First-principles data

r2SCAN run on beta-gallium oxide [C2/m, #12], missing gallium atom (V(Ga)), on the Ga site with 4 O neighbours at a mean 1.84 Å, net spin 1 μB at charge 0 and 2 μB at charge -1, in a metastable form at charge 0 (remark: one charge is never the lowest (negative U); may be a broken-symmetry spin state; such barriers missed their lab check, and real ones can be far lower) finished: classical capture barrier from the configuration-coordinate curves (electron capture at charge 0) = 1.25 eV
LDA run on wz-AlN:Ca,Hf with 16.7% Ca and 16.7% Hf as percentages of all cation sites, (0001) film at +3% biaxial strain, one quasi-random Al32Ca8Hf8N48 cell (remark: not checked against measurements) finished: static permittivity perpendicular to c (at fixed strain) = 10.59, static permittivity along c (at fixed strain) = 14.44
rev-vdW-DF2 run on gaseous Ta(dmamp)2(NtBu)Cl, from the crystal with space group P21/c, 4 formula units per primitive cell finished: dipole moment = 3.99 D, mean Ta-Cl bond length = 2.419 Å, mean Ta-N bond length = 2.290 Å, mean Ta-O bond length = 1.958 Å
LAK on r2SCAN geometries run on amorphous InGaZnO4 quenched at 3 K/ps, O atom (bonded to 1 In, 2 Ga and 1 Zn at 1.84 to 2.26 Å), defect-free, quenched sample 7 (remark: such values missed their lab check; a learned potential made the glass) finished: quadrupole coupling C_Q of ¹⁷O = 1.91 MHz
r2SCAN-D4//ωB97X-D3(BJ) run on gaseous AlBr3(C2H4), name: tribromo(ethylene)aluminium (remark: not checked against measurements) finished: vertical ionization energy = 9.62 eV, adiabatic ionization energy = 9.44 eV, vertical electron affinity = 0.34 eV, adiabatic electron affinity = 2.15 eV, anion vertical detachment energy = 3.27 eV
transition-state theory on r2SCAN+rVV10 (no better than guessing on published processes) run on clean Ru(0001) vs. methylated amorphous SiO2 as a proxy for SiOCH, with Si-CH3 and OH densities of 2.8 and 1.4 nm⁻², initial uptake of tricarbonyl(2,3-dimethylbutadiene)ruthenium after the inhibitor acetylacetone (enol) (100 Pa; a full layer wherever it stays), precursor at 10 Pa (remark: this method missed its lab check on sticking probabilities; first steps on ideal surfaces, not a film's selectivity; one patch of a glass that a learned potential made; the slab may have a lower form; this approach missed its lab check on selectivity; uptake on Ru(0001) may be too high; uptake on SiOCH may be too low) finished: log10 of the uptake rate on Ru(0001) over that on SiOCH (150 °C) = -5.8
r2SCAN on HSE06 geometries run on silicon, substitutional cadmium atom (Cd(Si)), charge -1, spin 1/2, about Cs symmetry, nucleus: Si with 4 Si at 2.36 Å, 3.72 Å from the atom with the most spin, mean of 2 alike (remark: sensitive to the k-mesh; the isotropic part lacks core polarization) finished: isotropic ²⁹Si hyperfine coupling a = -24.0 MHz, axial ²⁹Si hyperfine coupling b (A∥ = a + 2b) = -4.75 MHz
scalar-relativistic LDA run on an isolated pair of neutral O and Pb atoms, lowest electronic state found, relative to the separate atoms (remark: not checked against measurements; lacks spin-orbit coupling, which matters here) finished: interaction energy (1.5 Å apart) = -1.173 eV, interaction energy (1.6 Å apart) = -4.124 eV, interaction energy (1.8 Å apart) = -6.498 eV